| Compound | Space group | Theory | ε<sub>s</sub> | measured |
|---|---|---|---|---|
| Cs<sub>2</sub>LiYF<sub>6</sub> | Fm-3m | r2SCAN | 12 | - |
| Be7SiN6 | P31m | r2SCAN | 13 | - |
| K2NiSe2 | Immm | r2SCAN+rVV10 | 9 | - |
| AgBiS<sub>2</sub> | R-3m | r2SCAN | 88 | - |
| Ca3MoO6 | P21/c | HSE06 | 34 | - |
| NaLi4I5 | Cmc21 | r2SCAN+rVV10 | 5 | - |
| Zn(OH)Br | Pna21 | r2SCAN+rVV10 | 6 | - |
| PbBi<sub>2</sub>Se<sub>4</sub> | R-3m | r2SCAN+rVV10 | 69 | - |
| KMgPO<sub>4</sub> | Pna2<sub>1</sub> | r2SCAN+rVV10 | 5 | - |
| NaAlTe<sub>2</sub> | I4/mcm | r2SCAN+rVV10 | 14 | - |
| KHfF<sub>5</sub> | P-1 | r2SCAN | 6 | - |
| CsKWO<sub>4</sub> | Cmcm | r2SCAN | 6 | - |
| Cs<sub>2</sub>KAsO<sub>4</sub> | Imm2 | r2SCAN | 7 | - |
| RbTlTi<sub>2</sub>O<sub>5</sub> | Cm | r2SCAN | 18 | - |
| double perovskite Ba<sub>2</sub>ScNbO<sub>6</sub> | Fm-3m | r2SCAN | 48 | Ba2ScNbO6 (phase not stated): static permittivity = 35.7 (ceramic, microwave) |
| HoO(IO<sub>3</sub>) | Pca2<sub>1</sub> | r2SCAN+D4 | 13 | - |
| Ba2HfTiO6 | P4mm | r2SCAN | 45 | BaHf0.5Ti0.5O3 (alloy, Pm-3m): static permittivity = 90 (film, approximate, after 700 °C anneal, on TiN) |
| hexagonal Li3Sb | P63/mmc | r2SCAN | 12 | - |
| NaVO<sub>3</sub> | R-3 | r2SCAN | 20 | NaVO3 (α, C2/c): static permittivity = 17 (single crystal, along Z) |
| KZnScSe<sub>3</sub> | Cmcm | r2SCAN+rVV10 | 14 | - |
| VO2F | Pna21 | r2SCAN+rVV10 | 30 | - |
| CoAl<sub>3</sub>O<sub>6</sub> | R3 | r2SCAN | 10 | - |
| Lu<sub>3</sub>CuSiS<sub>7</sub> | P6<sub>3</sub> | r2SCAN | 15 | - |
| Cs<sub>2</sub>NaGaP<sub>2</sub> | Ibam | r2SCAN+rVV10 | 11 | - |
| LuTeI | Cmcm | r2SCAN+rVV10 | 11 | - |
| CeGeO4 | I41/amd | r2SCAN | 23 | - |
| VO<sub>2</sub>(ClO<sub>2</sub>) | C2 | r2SCAN | 78 | - |
| KNaTe | Pnma | r2SCAN+rVV10 | 8 | - |
| double perovskite K<sub>2</sub>NaGaF<sub>6</sub> | - | r2SCAN+rVV10 | 7 | - |
| LiBO<sub>2</sub> | C2 | r2SCAN | 8 | - |
| BaSmO4B | P-6m2, hexagonal | r2SCAN | 22 | - |
| SI<sub>2</sub> | P4<sub>2</sub>nm | r2SCAN | 64 | - |